Simulation summary

## AbA/CaC/AcA polytype of 3-layer WSe2, stacking listed bottom to top, anions in uppercase
optB86b-vdW results
remark: not checked against measurements; sensitive to the choice of valence shells
interlayer binding energy E_b per interface: 25.04 meV/Å^2

## a bilayer of H-WSTe (Te-W-S from the bottom) on H-WSTe (S-W-Te from the bottom) sliding from AbA BaB to AbA CbC stacking, sites lettered from the bottom, anions in capitals
DFT (LDA) results
remark: not checked against measurements; the LDA lacks long-range dispersion
interlayer binding energy per unit area in the AbA BaB configuration: 15.42 meV/Å^2

## bilayer of GaSe-type GaInSe2 (Se-Ga-In-Se from the bottom) on SnSe2 sliding from AbC AbbA to AbC BccB stacking, stacking sequence read from the bottom up, capital letters denote anions, lattice-matched by strain
optB86b-vdW results
remark: not checked against measurements; sensitive to the choice of valence shells
interlayer binding energy (in AbC AbbA stacking): 20.01 meV/Å²
activation energy for interlayer sliding from AbC AbbA stacking: 24.60 meV per unit cell
energy barrier per interface area for sliding out of AbC AbbA stacking: 1.905 meV/Å^2
E_barrier for interlayer sliding out of AbC BccB stacking: 14.91 meV per unit cell
peak interlayer shear stress (out of AbC AbbA stacking): 403 MPa

## SnS2-supported SnSSe layer (S-Sn-Se bottom to top) under the AbC AbC → AbC BcA sliding transition, stacking sequence read from the bottom up, capital letters denote anions, lattice-matched by strain
DFT (LDA) results
remark: not checked against measurements; the LDA lacks long-range dispersion
interlayer binding energy for AbC AbC stacking: 11.67 meV/Å^2

## monolayer boron phosphide on a polar monolayer of α-In2Se3-type Ga2S3, 2×2 on √3×√3 cells, rotated by 30°, the polar layer strained to fit, the polar layer's dipole towards boron phosphide, which lies on its fourfold side
rev-vdW-DF2 results
remark: not checked against measurements; this method probably binds layers somewhat too strongly
interlayer binding energy per unit area: 14.86 meV/Å^2

## WSe2-on-WSe2-on-MoSe2 trilayer whose layers occupy AbA, CaC and AbA sites, stacking sequence read from the bottom up, capital letters denote anions, lattice-matched by strain
optB86b-vdW results
remark: not checked against measurements; sensitive to the choice of valence shells
interlayer binding energy E_b per interface: 24.79 meV/Å^2

## parallel bilayer of CdI2-type ZnBr2 on GaSe sliding from AbbA BcA to AbbA CaB stacking, stacking sequence read from the bottom up, capital letters denote anions, lattice-matched by strain
DFT (LDA) results
remark: not checked against measurements; the LDA lacks long-range dispersion
interlayer binding energy (in AbbA BcA stacking): 8.12 meV/Å²